Computed values

RPBE run on diffusion of the pair of substitutional Sb and a vacancy on Si sites along the (112)[1-10] symmetric tilt grain boundary in C11b MoSi2 (remark: not checked against measurements) finished: barrier height for diffusive migration along [1-10] = 2.74 eV, barrier height for diffusive migration along [11-1] = 3.92 eV, lowest activation energy for migration along the boundary minus that in the bulk = 1.86 eV, migration barrier in the easiest direction minus the bulk's, plus the segregation energy = -1.11 eV
DFT (r2SCAN) run on diffusion of the pair of substitutional Ta and a vacancy on Si sites along the coincidence interface of tetragonal MoSi2(110) with Ti-terminated TiN(111), 4:9 coincidence cell, rotation angle 0.1°, TiN strained by 0.9% and 0.6% (remark: this method missed its lab check; an idealized interface) finished: barrier height for diffusive migration along [-111] = 2.10 eV, in-plane diffusion barrier normal to [-111] = 2.10 eV, lowest activation energy for migration along the boundary minus that in the bulk = 0.87 eV
DFT (r2SCAN) run on platinum dialuminide (PtAl2) in Fm-3m, no. 225, Co diffusion via vacancies, on the Al sublattice, in a pair with one Al vacancy (remark: not checked against measurements; activation energies built on it missed their lab check) finished: energy barrier for migration parallel to [1-10] = 0.99 eV, upper bound on the migration barrier for three-dimensional diffusion = 1.02 eV, E_saddle,max (solute hops) − E_min (solute–vacancy pair) = 0.99 eV
DFT (r2SCAN) run on IrSi in Pnma, In migration by the vacancy mechanism, on Si's site, paired with a vacancy of Si, axes b < a < c (remark: not checked against measurements; an upper bound; activation energies built on it missed their lab check) finished: energy barrier for migration parallel to [010] = 1.46 eV, upper bound on the migration barrier within the (001) plane = 2.49 eV, upper bound on the migration barrier for three-dimensional diffusion = 2.62 eV, E_saddle,max (solute hops) − E_min (solute–vacancy pair) = 0.67 eV
PBEsol on r2SCAN geometries run on VN in P-6m2, Bi migration by the vacancy mechanism, on N's site, paired with a vacancy of N (remark: not checked against measurements; a structure wasn't relaxed in its final electronic state; an upper bound; activation energies built on it missed their lab check) finished: migration barrier in all three dimensions = 4.31 eV, E_saddle,max (solute hops) − E_min (solute–vacancy pair) = 1.71 eV
optB86b-vdW on r2SCAN geometries run on palladium silicide (Pd2Si) in P-62m, no. 189, diffusion of interstitial Nb (remark: not checked against measurements; a lower, disordered structure isn't counted) finished: energy barrier for migration parallel to [001] = 2.33 eV, migration barrier in all three dimensions = 3.24 eV, solution energy at the highest saddle point, relative to bulk Nb = 3.71 eV
RPBE on r2SCAN geometries run on titanium monocarbide (TiC) in Fm-3m, no. 225, diffusion of interstitial Nb (remark: not checked against measurements) finished: migration barrier in all three dimensions = 2.57 eV, solution energy at the highest saddle point, relative to bulk Nb = 10.22 eV, ΔE (true interstitial − most stable form, on a host atom's site) = 1.37 eV, interstitial migration energy Em along a path that never takes a substitutional site = 1.21 eV
DFT (r2SCAN) run on WC-type tantalum mononitride, diffusion of the S_N-Va_N complex, path: the lowest for long-range travel within one plane (remark: not checked against measurements) finished: migration energy ΔEm = 5.03 eV
RPBE on r2SCAN geometries run on V2AlC in P63/mmc, W migration by the vacancy mechanism, on Al's site, paired with a vacancy of Al (remark: not checked against measurements; activation energies built on it missed their lab check) finished: activation energy for migration within the (001) plane = 1.33 eV, E_saddle,max (solute hops) − E_min (solute–vacancy pair) = 1.33 eV
DFT (PBEsol) run on diffusion of the interstitial F along the (101)[010] symmetric tilt grain boundary in θ-CuAl2 (remark: not checked against measurements; a lower structure of the clean boundary exists) finished: barrier height for diffusive migration along [010] = 1.46 eV, barrier height for diffusive migration along [-101] = 1.46 eV, lowest activation energy for migration along the boundary minus that in the bulk = 1.22 eV, migration barrier in the easiest direction minus the bulk's, plus the segregation energy = 0.75 eV
DFT (r2SCAN) run on diffusion of the interstitial N along the coincidence interface of C54 TiSi2(001) with N-terminated wurtzite AlN(000-1), matched at 4:9 surface cells, rotated by 0.1°, AlN strained by 2.5% and 1.9%, with a the shortest axis and c the longest (remark: this method missed its lab check; an idealized interface) finished: barrier height for diffusive migration along [110] = 1.72 eV, in-plane diffusion barrier normal to [110] = 1.72 eV, lowest activation energy for migration along the boundary minus that in the bulk = 0.79 eV, migration barrier in the easiest direction minus the bulk's, plus the segregation energy = -1.37 eV
PBEsol on r2SCAN geometries run on Ti2CN in I4_1/amd, no. 141, Mn diffusion via vacancies, alloy with ordered site occupancy, diffusing atom at a Ti lattice site, forming a pair with a missing Ti atom (remark: not checked against measurements; activation energies built on it missed their lab check) finished: migration barrier in all three dimensions = 4.13 eV, E_saddle,max (solute hops) − E_min (solute–vacancy pair) = 3.18 eV
PBEsol on r2SCAN geometries run on AlTiN2 in I4_1/amd, no. 141, diffusion of interstitial Be, ordered alloy (remark: not checked against measurements) finished: energy barrier for migration parallel to [001] = 1.50 eV, migration barrier in all three dimensions = 1.78 eV, solution energy at the highest saddle point, relative to bulk Be = 5.64 eV
RPBE run on diffusion of the interstitial F along the Σ5 (210)[001] symmetric tilt grain boundary in CsCl-type NiAl (remark: not checked against measurements) finished: barrier height for diffusive migration along [001] = 0.10 eV, barrier height for diffusive migration along [1-20] = 1.94 eV, lowest activation energy for migration along the boundary minus that in the bulk = -0.20 eV, migration barrier in the easiest direction minus the bulk's, plus the segregation energy = -2.10 eV
PBEsol on r2SCAN geometries run on zirconium (Zr) in P6_3/mmc, no. 194, Fe diffusion via vacancies, on the Zr sublattice, in a pair with one Zr vacancy (remark: not checked against measurements) finished: activation energy for migration within the (001) plane = 0.72 eV, upper bound on the migration barrier for three-dimensional diffusion = 0.72 eV, E_saddle,max (solute hops) − E_min (solute–vacancy pair) = 0.74 eV, impurity–vacancy binding energy (positive if attractive) = 0.06 eV
RPBE on r2SCAN geometries run on trinickel silicide (Ni3Si) in Pm-3m, no. 221, diffusion of interstitial Cr (remark: not checked against measurements) finished: activation energy for migration within the (001) plane = 0.71 eV, migration barrier in all three dimensions = 1.30 eV, solution energy at the highest saddle point, relative to bulk Cr = 4.48 eV, ΔE (true interstitial − most stable form, on a host atom's site) = 0.61 eV, interstitial migration energy Em along a path that never takes a substitutional site = 0.76 eV